Crystal, Symmetry, Functional, Result
orthorhombic La₂AuInTe₅, Cmc2₁, r2SCAN+rVV10 shifted to the HSE06 gap, refractive index in the long-wavelength limit 3.51; high-frequency dielectric constant 12.3; refractive index at 589 nm 4.15; long-wavelength birefringence 0.158; Δn at 589 nm 0.246; direct absorption onset at α = 1 μm⁻¹ 0.97 eV
rhombohedral Mg₃MoO₆, R3̄, hybrid DFT (HSE06), calculated minimum direct band gap 3.94 eV; calculated SOC-corrected band gap 3.81 eV
tetragonal Ba₂MnF₆, I4/mmm, r2SCAN+U shifted to the HSE06 gap, ordinary index n_o at 589 nm (E ⊥ c) 1.58; refractive index along the c axis at 589 nm 1.57
monoclinic K₃NaHf₂S₆, C2/m, hybrid DFT (HSE06), calculated energy band gap 3.21 eV